Calculated properties

Ga6As3P2Sb [Cm]; MACE-MPA-0 (machine-learned potential); energy of mixing ΔE<sub>mix</sub> (reference states: Ga<sub>6</sub>P<sub>5</sub>Sb and Ga<sub>6</sub>As<sub>5</sub>Sb, both in space group Cm) 25.35 meV per atom